First-principles data

| crystal | symmetry | method | density of electronic states g(E) within roughly 0.2 eV on either side of the Fermi level [states/eV per atom] | avg. Fermi velocity vF [10⁵ m/s] |
|---|---|---|---|---|
| TaCu2 | Immm | DFT-PBEsol | 0.389 | 4.678 |